Formula & Space group & Case & Theory & Result \\
\hline
ZnMg3SeTe3 & Pmm2 & - & DFT (r2SCAN) & lattice constant a 4.403 Å; unit-cell parameter b 8.943 Å; lattice constant c 6.212 Å; ρ_calc 4.073 g/cm³; ⟨dNN⟩ 2.641 Å; mean bond length at the Te site for 4-fold coordination 2.758 Å \\
Pd3Cu5 & Cmmm & +1.6% strain applied along the [001] axis & DFT (r2SCAN) & lattice constant a 6.833 Å; unit-cell parameter b 7.728 Å; lattice constant c 3.901 Å; ρ_calc 10.27 g/cm³; ⟨dNN⟩ 2.557 Å; shortest Pd–neighbor distance in the first coordination shell 2.535 Å \\
PdAl4Si & I41/amd & - & DFT (r2SCAN) & lattice constant a 5.949 Å; lattice constant c 11.78 Å; ρ_calc 3.863 g/cm³; ⟨dNN⟩ 2.544 Å \\
MgZnO2 & P63mc & external pressure of 6 GPa & DFT (r2SCAN) & lattice constant a 3.196 Å; lattice constant c 10.29 Å; ρ_calc 4.440 g/cm³; ⟨dNN⟩ 1.943 Å; shortest O–neighbor distance in the first coordination shell 1.936 Å; distance from O to its farthest first-shell neighbor 1.959 Å \\
LaPdHgGa2 & I-4m2 & - & DFT (r2SCAN) & lattice constant a 4.476 Å; lattice constant c 10.46 Å; ρ_calc 9.271 g/cm³; ⟨dNN⟩ 2.721 Å \\
CoPt3 & C2/m & ε_biax = +1.2% in the (001) plane & DFT (r2SCAN) & lattice constant a 9.197 Å; unit-cell parameter b 2.776 Å; lattice constant c 4.682 Å; ρ_calc 18.26 g/cm³; ⟨dNN⟩ 2.705 Å; shortest Pt–neighbor distance in the first coordination shell 2.699 Å \\
VWSe2Te2 & P3m1 & - & r2SCAN+rVV10 & lattice constant a 3.441 Å; lattice constant c 13.50 Å; ρ_calc 7.771 g/cm³; ⟨dNN⟩ 2.582 Å \\
NbRhBi & F-43m & - & DFT (r2SCAN) & lattice constant a 6.310 Å; ρ_calc 10.70 g/cm³; ⟨dNN⟩ 2.732 Å; mean bond length at the Bi site for 4-fold coordination 2.732 Å \\